Calculated properties

We ran PBEsol ΔSCF on r2SCAN+rVV10 geometries on a surface Ge atom (bonded to Si and 3 Ge; 1.5 Å below the surface's top heavy atom; one of 3 alike) of bare Si0.5Ge0.5(100), with buckled dimers (p(2×2)) (remark: one random arrangement of the alloy; a 3p hole stands in for the 3d one) and found that its Ge 3d5/2 core ionization energy (vacuum-level reference, calibrated using one measured peak) is 33.83 eV and its Ge 3d5/2 CLS relative to the substrate component is -0.10 eV.